First-principles data

formula; symmetry; theory; result
Cl₂F₂NiTl₂; C2/m; r2SCAN+U+rVV10; "Tl-site Vzz -8.88 ×10²¹ V/m²; EFG asymmetry (Tl) 0.10; Ni-site Vzz -5.56 ×10²¹ V/m²; EFG asymmetry (Ni) 0.06; modulus of the nickel nuclear quadrupole coupling e²Qq/h 21.8 MHz; highest Ni NQR frequency 10.9 MHz"
Ba2Rh2Si; C2/c; r2SCAN; "Si-site Vzz 3.21 ×10²¹ V/m²; EFG asymmetry (Si) 0.43"
RbKNaAs; P-3m1; r2SCAN+rVV10; "Rb-site Vzz -1.39 ×10²¹ V/m²; EFG asymmetry (Rb) 0.00; modulus of the rubidium nuclear quadrupole coupling e²Qq/h 4.48 MHz; highest Rb NQR frequency 2.24 MHz; K-site Vzz -0.83 ×10²¹ V/m²; EFG asymmetry (K) 0.00"
AgInZn₆; Pmm2; r2SCAN; "Ag-site Vzz 2.90 ×10²¹ V/m²; EFG asymmetry (Ag) 0.73; In-site Vzz 6.01 ×10²¹ V/m²; EFG asymmetry (In) 0.12; modulus of the indium nuclear quadrupole coupling e²Qq/h 112 MHz; highest In NQR frequency 18.7 MHz"
AcCe₃K₄Se₈; R-3m; r2SCAN+rVV10; "Ac-site Vzz 11.4 ×10²¹ V/m²; EFG asymmetry (Ac) 0.00"
Cu2GaSbS4; Pmn21; r2SCAN; "Cu-site Vzz 1.06 ×10²¹ V/m²; EFG asymmetry (Cu) 0.65; modulus of the copper nuclear quadrupole coupling e²Qq/h 5.65 MHz; highest Cu NQR frequency 3.02 MHz; Ga-site Vzz -2.87 ×10²¹ V/m²; EFG asymmetry (Ga) 0.00"
Ca₄P₆Rh₇; Im-3m; r2SCAN; "Ca-site Vzz 4.64 ×10²¹ V/m²; EFG asymmetry (Ca) 0.00; modulus of the calcium nuclear quadrupole coupling e²Qq/h 4.57 MHz; highest Ca NQR frequency 0.980 MHz; P-site Vzz 1.90 ×10²¹ V/m²; EFG asymmetry (P) 0.00"
Ga₂Ni₂Sr; P4/nmm; r2SCAN; "Sr-site Vzz 0.66 ×10²¹ V/m²; EFG asymmetry (Sr) 0.00; modulus of the strontium nuclear quadrupole coupling e²Qq/h 4.88 MHz; highest Sr NQR frequency 0.813 MHz"